DFT results

1. Al4P2BiSb in P-4m2, no. 115: HISS (remark: doubtful) direction-averaged hole mass mh (harmonic mean) 0.239 m_e
2. PtSr2Se in P4/mmm, no. 123: r2SCAN (remark: doubtful) direction-averaged hole mass mh (harmonic mean) 0.400 m_e